| formula | space group | case | theory | result |
|---|---|---|---|---|
| trigonal Ge₃C | P-3m1 | - | GGA-PBE | N(E) within ~0.4 eV of EF 0.142 states/eV per atom |
| hexagonal TiMoTe₄ | P-6m2 | Sb incorporated on the Te sublattice (Sb(Te)) (next to 3 Mo), 25% Sb | vdW-DF-C09 | N(E) within ~0.4 eV of EF 0.800 states/eV per atom |
| Pb2CSe2 | I-4m2 | - | PBE+D3(BJ) | N(E) within ~0.4 eV of EF 0.286 states/eV per atom |
| tetragonal TiVFe₂ | P4/mmm | under +1% of biaxial strain in the (001) plane | GGA-PBEsol | N(E) within ~0.4 eV of EF 0.936 states/eV per atom; degree of spin polarisation around EF 38.00 %; largest local magnetic moment (spin contribution) 0.561 μB |
| orthorhombic CuAuIn₂ | Cmmm | - | GGA-PBEsol | N(E) within ~0.4 eV of EF 0.356 states/eV per atom |
| orthorhombic ZrTiSi₂ | Pmn2₁ | - | GGA-PBEsol | N(E) within ~0.4 eV of EF 0.383 states/eV per atom |
| triclinic Hf₇ZrCN₇ | P1 | - | RPBE | N(E) within ~0.4 eV of EF 0.232 states/eV per atom |
| orthorhombic CrMnO₄ | Cmmm | Cl incorporated on the O sublattice (Cl(O)) (next to 1 Cr and 2 Mn), 1 in 16 | r²SCAN | N(E) within ~0.4 eV of EF 0.206 states/eV per atom; degree of spin polarisation around EF -97.54 %; total spin moment per cell 3 μB; largest local magnetic moment (spin contribution) 2.346 μB |
| PtCuAsS2 | Cmc21 | Sb substituting for Pt, 1 in 6 | GGA-PBEsol | N(E) within ~0.4 eV of EF 0.231 states/eV per atom |
| tetragonal WMoCuAl₅ | P4/mmm | Hf incorporated on the W sublattice (Hf(W)), 1 in 4 | optB86b-vdW | N(E) within ~0.4 eV of EF 0.267 states/eV per atom |
| trigonal WMoN₂ | P3m1 | In incorporated on the Mo sublattice (In(Mo)) (site 2 of 2), 25% In | GGA-PBE | N(E) within ~0.4 eV of EF 0.285 states/eV per atom |
| rhombohedral TiFe | R-3m | - | WC | N(E) within ~0.4 eV of EF 0.388 states/eV per atom |